Computed values

| formula | symmetry | system | method | remark | result |
|---|---|---|---|---|---|
| monoclinic KMnF3 (001) | No. 11 | 8.8 Å thick | LDA+U | not the ground state | electron affinity (EA) 2.4 eV |
| trigonal Zr5Te6 | No. 164 | - | WC | doubtful: it includes the strain energy of another functional's geometry | enthalpy of formation -1.0 eV per atom |
| rhombohedral Rh3Sn4 (10-11) | No. 166 | 10.5 Å thick | HSE | - | calculated energy band gap 0.0 eV |
| tetragonal SrCaCr2O8 | No. 119 | neutral interstitial F atom, pure-element reservoirs, 36-atom supercell | GGA-PBEsol | - | energy of formation 0.2 eV |
| tetragonal AgAuCu2In8 | No. 139 | - | r²SCAN | - | enthalpy of formation -0.1 eV per atom |
| tetragonal Zr2PtSi2 | No. 127 | substitutional Ir on the Pt site, sublattice concentration 1/6 | BEEF-vdW | - | density of states N(E) averaged over approximately E_F ± 0.4 eV 0.455 states/eV per atom |
| Pd3CuIn2 | P4/mmm | (110) surface, 6.9 Å film | r²SCAN | - | work function 4.6 eV |
| WPt6Cu5 | Cmmm | - | r²SCAN | - | enthalpy of formation -0.2 eV per atom |
| Sr3Rh4Zn2 | - | slab cut parallel to the (001) plane, approximately 8 Å thick, indexed in the ordered unit cell, with Ir on the outermost Rh sites | GGA-PBEsol | - | magnetic moment 0.1 Bohr magnetons per atom |
| Sr3EuMg4Bi8 | Amm2 | - | r²SCAN | - | enthalpy of formation -0.7 eV per atom |
| D022 VAl3 | No. 139 | substitutional Ru on the Al site (site 2 of 2), sublattice concentration 1/27 | r²SCAN | - | unit-cell parameter a 3.738 Å; c 8.268 Å; average bond length at the dopant site (12 nearest neighbors) 2.698 Å; relative variation of the volume per atom -0.015 % |
| orthorhombic Pb5Se2Te3 | No. 69 | substitutional In on the Pb site (next to 5 Se and 1 Te), sublattice concentration 1/15 | HSE | doubtful: it includes the strain energy of another functional's geometry | substitutional energy 0.6 eV |
| Co3Si | I4/mcm | (101) surface, 8.0 Å film | r²SCAN | - | density of states N(E) averaged over approximately E_F ± 0.2 eV 0.667 states/eV per atom; DOS spin polarization near E_F -36.56 %; largest local magnetic moment (spin contribution) 2.087 μB |
| wurtzite-stannite Cu2ZnSiSe4 | - | substitutional Sb on the Si site, sublattice concentration 1/4 | DFT-LDA | doubtful: the moment doesn't fit the electron count, so bands are partly filled on this k-mesh | total spin magnetic moment of the cell 0.623 μB; largest local magnetic moment (spin contribution) 0.112 μB |
| CsBeF3 | P212121 | (100) surface, 4.8 Å film | sX-LDA | - | valence band maximum below the vacuum level 9.6 eV |
| Y6Bi5Te | C2/m | (010) surface, 19.8 Å film | r2SCAN+D3(BJ) | - | work function 3.7 eV |
| trigonal Ir2Co3Ag (11-20) | No. 156 | 5.3 Å thick | r²SCAN | - | work function 4.7 eV |
| Ta2NbRu | Fm-3m | (110) surface, 13.5 Å film | DFT-LDA | - | work function 4.7 eV |
| orthorhombic Mg3Pd3Ga2 (010) | No. 63 | 9.9 Å thick | r²SCAN | - | work function 4.1 eV |
| ScPtSn | P63mc | - | HSE | doubtful: it includes the strain energy of another functional's geometry | enthalpy of formation -1.1 eV per atom |
| monoclinic KPO2H2 | No. 15 | - | HLE17 | - | calculated maximum gap around the Fermi energy 6.913 eV; calculated electronic gap between occupied and empty levels 6.913 eV |
| hexagonal Ti5P3 | No. 193 | neutral interstitial H atom, supercell size: 32 atoms, chemical potential limit: P-rich | PET-OMat-S (machine-learned potential) | - | energy of formation -0.6 eV |
| TaFe4Au | F-43m | In substituting for Au, 1 in 4 | GGA-PBEsol | - | density of states N(E) averaged over approximately E_F ± 0.4 eV 0.807 states/eV per atom; DOS spin polarization near E_F -16.77 %; total spin magnetic moment of the cell 24.39 μB; largest local magnetic moment (spin contribution) 1.667 μB |
| rhombohedral La3YZn3Ga | No. 160 | - | GGA-PBEsol | - | polycrystalline longitudinal elastic wave velocity v_l 3.789 km s⁻¹; polycrystalline transverse sound velocity 2.091 km s⁻¹; Debye temperature (elastic) 239.3 K |